Simulation summary

| Formula | Space group | System | Theory | Electron affinity χ [eV] |
|---|---|---|---|---|
| Ca2Ta2O7 | C2/m | (110) surface, 16.3 Å film | AM05 | 2.18 |